With DSH, we obtain for K2AuCuSe2 (C2/m) a calculated direct band gap of 3.446 eV.
With PBEsol+D3, we obtain for ordered Ba0.5Sr0.5O2 (Cmmm) (+0.5% (100) biaxial strain) a calculated direct band gap of 2.446 eV.